DFT results

When ordered CaGe0.25Si0.75 in Pmm2 is calculated with r2SCAN, the net moment is 0.0 μB/atom.
When CdSnO2(OH)2 in C2/m is calculated with r2SCAN, the net moment is 0.0 μB/atom.
When AgAlGeS4 in P1 is calculated with HSE06, the net moment is 0.0 μB/atom.
When Ca11HfC24 in C2/m is calculated with r2SCANh, the net moment is 0.0 μB/atom.
We ran r2SCAN on Ni3Te in I4/mmm (remark: the magnetic order is undecided) and found that its net moment is 0.0 μB/atom.
We ran r2SCAN on Mn4Rh3Pd2Cd3 in P4/mmm and found that its net moment is 0.0 μB/atom.
We ran r2SCAN on Pa3AsN4 in P4/mmm and found that its net moment is 0.0 μB/atom.
We ran r2SCAN on ScFeCo in Imma and found that its net moment is 1.0 μB/atom.
We ran r2SCAN+rVV10 on LiCaYMg3N4 in Pc and found that its net moment is 0.0 μB/atom.
When PdRhTe2 in P-3m1 is calculated with r2SCAN, the net moment is 0.0 μB/atom.
We ran r2SCAN+rVV10 on CsZr2OTe2 in P4/mmm and found that its net moment is 0.0 μB/atom.
When Al17P18H3 in Cm is calculated with r2SCAN, the net moment is 0.0 μB/atom.
When K19BaO(CN2)8F3 in Cm is calculated with r2SCAN+rVV10, the net moment is 0.0 μB/atom.
When Ni16Pt15AuGe7Si24B in P1 is calculated with r2SCAN, the net moment is 0.0 μB/atom.
When AgRhO3 in R-3 is calculated with r2SCAN, the net moment is 0.0 μB/atom.
When Pd2Au10Sn3 in Cm is calculated with r2SCAN, the net moment is 0.0 μB/atom.
When Ga4Al12As15Te in I-43m is calculated with r2SCAN, the net moment is 0.0 μB/atom.
When CuMg2ScTe4 in I-4 is calculated with r2SCAN+rVV10, the net moment is 0.0 μB/atom.
We ran r2SCAN on Pd8AlSi3 in Pm-3m and found that its net moment is 0.0 μB/atom.
When AgF2 in R-3m is calculated with r2SCAN (remark: the magnetic order is undecided), the net moment is 0.3 μB/atom.
We ran r2SCAN on Mn3SnSb2 in P63/mmc and found that its net moment is 1.8 μB/atom.
We ran r2SCAN+rVV10 on GdBi15Te16Se16 in P1 (remark: the magnetic order is undecided) and found that its net moment is 0.1 μB/atom.
We ran r2SCAN on Fe2TaSi in Fm-3m and found that its net moment is 0.0 μB/atom.
We ran r2SCAN on ordered Sn0.75Ge0.25O2 in P21/c and found that its net moment is 0.0 μB/atom.
We ran r2SCAN on Fe2NiPt in I4/mmm (remark: the magnetic order is undecided) and found that its net moment is 1.8 μB/atom.
When LuBi11W4Te4O42 in P1 is calculated with r2SCAN+U, the net moment is 0.0 μB/atom.
We ran r2SCAN+D4 on LaTa2W2O11ClF in P21/m (remark: the magnetic order is undecided) and found that its net moment is 0.0 μB/atom.
When antiperovskite Ca3PN in Pnma is calculated with r2SCAN, the net moment is 0.0 μB/atom.
When calcium strontium orthosilicate in P21/c is calculated with r2SCAN+rVV10, the net moment is 0.0 μB/atom.
When Pb3Pt2Sn5O20 in Cmmm is calculated with HSEsol, the net moment is 0.0 μB/atom.
When MgTi2B6 in C2/m is calculated with r2SCAN, the net moment is 0.0 μB/atom.
We ran r2SCAN on Co15RuAl15B in Cm and found that its net moment is 0.0 μB/atom.